Computed values

We ran r²SCAN+rVV10 on the (100) 180° domain wall in orthorhombic Pca21 HfO₂ (no reversal of the tetragonal pattern, polar layers displaced by half a cell, a strained -3% and b strained 0% in the plane normal to the polar axis) (remark: not checked against measurements; the cell's two walls differ) and found that its wall energy is 541.1 mJ/m², its barrier for the whole wall to move one step (with oxygen staying in its cation tetrahedron) is 10.6 mJ/m² and its field that removes the barrier for the whole wall to move at 0 K (with oxygen staying in its cation tetrahedron) is 1.5 MV/cm.

We ran r²SCAN+rVV10 on the reaction Si-O + H2O → Si-OH + H-O of one molecule with one Si-O bond in BSG dielectric containing four boron atoms per 15 silicon atoms (represented by Si₃₀B₈O₇₂) (at a typical Si–O–Si linkage of 136°, breaking bond 1.62 Å, target Si bonded to 4 O, leaving O to 2 Si) (remark: not checked against measurements; the glass is a bond-switching model) and found that its energy of the molecule beside the bond before it reacts (relative to the free gas and the empty glass) is -0.09 eV.

We ran transition-state theory on HSE06-D3(BJ)//r²SCAN+rVV10 on the reaction [C2H4S2]H* + MoO2Cl2 → [C2H4S2]MoO2Cl* + HCl at a full inhibitor layer of 1,2-ethanedithiol (bound by ethanedithiol + NH2* → C2H5S2* + NH3; 3.4 per nm²), less one molecule per cell, on amorphous Si₃N₄ with surface densities of 4.3 NH₂ and 4.3 NH per nm² (at a gas pressure of 10 Pa, in a 1.16 nm² simulation cell) (remark: not checked against measurements; its edge-sharing tetrahedra may be unusually reactive; one patch of a glass that a learned potential made; the reference layer relaxed to a lower form; the slab has a lower form; with estimated vibrations) and found that its log10 of the net rate per site in s⁻¹, ignoring competing reactions (250 °C) is -1.1, its log10 of the net rate per site in s⁻¹, ignoring competing reactions (400 °C) is -1.0 and its log10 of the net rate per site in s⁻¹, ignoring competing reactions (550 °C) is -0.9.

We ran r²SCAN+rVV10 on one N2 molecule in amorphous sp²-bonded BN (at one cell's lowest site, centred 2.8 Å from the nearest atom of the undisturbed glass, closest contact N to B 2.72 Å, at rest) (remark: the glass is a bond-switching model; for the intact gas, which may also react with the glass) and found that its harmonic wavenumber of the guest with the glass held still (highest mode) is 2470 cm-1, its harmonic wavenumber of the guest with the glass held still (2nd highest mode) is 200 cm-1, its harmonic wavenumber of the guest with the glass held still (3rd highest mode) is 170 cm-1, its harmonic wavenumber of the guest with the glass held still (4th highest mode) is 120 cm-1, its harmonic wavenumber of the guest with the glass held still (5th highest mode) is 100 cm-1 and its harmonic wavenumber of the guest with the glass held still (6th highest mode) is 40 cm-1.

We ran transition-state theory on ωB97M-V//r²SCAN+rVV10 on the etch step (*O)2SiF2 + HCl(g) → (*O)SiClF2 + *OH (HCl breaking the Si-O back bond; once the site has reacted with 1 HF) on amorphous SiO₂ surface with 4.1 OH nm⁻² (initial bond lengths at one Si site: Si–F 1.57 and 1.58 Å, Si–O 1.59 and 1.61 Å, cell area 1.45 nm²) (remark: r2SCAN+rVV10 missed its lab check on barriers; one patch of a glass that a learned potential made; one site of one small amorphous model; the surface is metastable, as it has a lower form) and found that its log10 of the rate of crossing the barrier in s⁻¹ (from the gas at 1 Torr, per free site, 25 °C) is -16.0, its log10 of the rate of crossing the barrier in s⁻¹ (from the gas at 1 Torr, per free site, 250 °C) is -8.2, its log10 of the rate of crossing the barrier in s⁻¹ (from the gas at 1 Torr, per free site, 600 °C) is -3.9, its log10 of the rate constant of crossing the barrier in s⁻¹ (from the adsorbed state, 25 °C) is -12.3, its log10 of the rate constant of crossing the barrier in s⁻¹ (from the adsorbed state, 250 °C) is -2.0 and its log10 of the rate constant of crossing the barrier in s⁻¹ (from the adsorbed state, 600 °C) is 3.5.

We ran HISS on V_Ga + H near the interface of an amorphous HfO₂ film on amorphous InGa₃Zn₂O₈ (in the amorphous InGa₃Zn₂O₈, 3.0 Å away from interface 1) (remark: one site in one model; a metastable level in HSE06; includes a wider rearrangement of the stack; the same calculation in HSE06 missed its lab check) and found that its transition level above valence band of amorphous InGa3Zn2O8 (-1/-2) is 1.78 eV.

When CHCHCHCHCH adspecies on the Si termination of NbSi₂(10-12) is calculated with rev-vdW-DF2 (remark: this method missed its lab check), the formation energy (against CH4(g) and H2(g)) is 4.77 eV.

We ran RPBE//rev-vdW-DF2 on the surface reaction SiClOCH(CH₃)₂(ad) → CH₃CH(CH₃)O(ad) + SiCl(ad) on Si-terminated TiSi₂(021) (C49 phase, axis order a < c < b) and found that its activation barrier from the adsorbed reactant is 0.63 eV.

We ran PBEsol + Boltzmann transport with a constant mean free path on Nb₅N₆ (P6₃/mcm) (r2SCAN-relaxed structure) (remark: not checked against measurements) and found that its transverse orbital magnetoresistance Δρ/ρ (averaged over three axes, with field times mean free path at 100 T nm) is 2.3 %, its transverse orbital magnetoresistance Δρ/ρ (averaged over three axes, with field times mean free path at 1000 T nm) is 42 %, its longitudinal orbital magnetoresistance Δρ/ρ (averaged over three axes, with field times mean free path at 100 T nm) is 0.92 % and its longitudinal orbital magnetoresistance Δρ/ρ (averaged over three axes, with field times mean free path at 1000 T nm) is 16 %.

We ran r²SCAN + Boltzmann transport with a constant relaxation time on TiAl3-type Ga₃Nb (r2SCAN-relaxed structure) (remark: this method missed its lab check on Hall coefficients for a constant mean free path) and found that its ordinary weak-field Hall coefficient at 295 K (negative if electron-like) (field along a) is -27.2 ×10⁻¹⁰ m³/C, its ordinary weak-field Hall coefficient at 295 K (negative if electron-like) (field along c) is 60.6 ×10⁻¹⁰ m³/C and its ordinary weak-field Hall coefficient at 295 K (negative if electron-like) (averaged over directions) is 2.02 ×10⁻¹⁰ m³/C.

When the reaction C5H13O3Si* + H* → C5H14O3Si at a full inhibitor layer of trimethoxy(propyl)silane (bound by Si(nPr)(OMe)3 + H* → SiC5H13O2* + CH4O; 2.0 per nm²) on a-TiO₂ with a surface OH coverage of 4.1 per nm² (simulation cell cross-section 1.46 nm²) is calculated with transition-state theory on r²SCAN+rVV10 (remark: this method missed its lab check on layers' densities and losses; one patch of a glass that a learned potential made; the loss may only thin the layer; with estimated vibrations), the log10 of the net rate per site in s⁻¹, ignoring competing reactions (150 °C) is -11.0, the log10 of the net rate per site in s⁻¹, ignoring competing reactions (250 °C) is -5.1, the log10 of the net rate per site in s⁻¹, ignoring competing reactions (350 °C) is -1.1 and the log10 of the net rate per site in s⁻¹, ignoring competing reactions (450 °C) is 1.8.

We ran DFT-HSE06 on Sb on Hf's site in HfZrO4 (P21) (an ordered alloy) and found that its distance from the Sb atom to its nearest neighbour, O (charge +1) is 1.94 Å, its displacement of the Sb atom from the lattice site (charge +1) is 0.20 Å, its distance from the Sb atom to its nearest neighbour, O (charge -1) is 2.07 Å and its displacement of the Sb atom from the lattice site (charge -1) is 0.18 Å.